Simulation summary

| Crystal | Symmetry | Theory | Result |
|---|---|---|---|
| K4NaCe3O8 | R-3m | r2SCAN+U | local magnetic moment on Ce 0.34 μB |
| NiPd3 | I4/mmm | DFT-r2SCAN | local magnetic moment on Ni 1.11 μB |
| C30H24CoN4O8 | P-1 | r2SCAN+rVV10 | local magnetic moment on Co 2.60 μB |
| Mg2(O2)F5 | Cmmm | DFT-r2SCAN | local magnetic moment on O 0.29 μB |
| RbK2CrCl6 | P21/c | r2SCAN+U+rVV10 | local magnetic moment on Cr 2.75 μB |
| intermetallic YNi4Cu | Cmmm | DFT-r2SCAN | local magnetic moment on Y -0.04 μB |
| sodium manganese bromide Na2MnBr6 | P21/c | r2SCAN+U+rVV10 | local magnetic moment on Mn 3.58 μB |
| sodium manganese chromium oxide Na2Mn2CrO6 | C2 | r2SCAN+U | local magnetic moment on Cr 2.40 μB |
| barium silver phosphide Ba6AgP | P-31c | DFT-r2SCAN | local magnetic moment on Ag 0.08 μB |
| Na2V(CO3)(PO4) | P21 | r2SCAN+U | local magnetic moment on V 1.54 μB |
| cesium neptunium vanadium bromide CsNpVBr6 | P312 | r2SCAN+U | local magnetic moment on Np 3.78 μB; local magnetic moment on V 2.61 μB |
| intermetallic Mn2Pt9Bi | P4/mmm | DFT-r2SCAN | local magnetic moment on Mn 4.15 μB |